Simulation summary

[r²SCAN+U] Cs2NiN4O12(010) surface (P-1, No. 2), top layer O (out of 3 O), then N, 2 O (out of 3 O) and O: surface formation energy = 0.17 J m-2
[r²SCAN] MoN2 (P63/mmc), (10-10) surface, ending in Mo over 4 N: surface formation energy = 3.06 J m-2
[r²SCAN] RhMnSi(100) surface (Pnma, No. 62), top layer Mn, then Rh: surface formation energy = 1.81 J m-2
[r²SCAN] ZnLa2BaO5(101) surface (I4/mcm, No. 140), top layer a half-occupied layer of O, then La: surface formation energy = 1.06 J m-2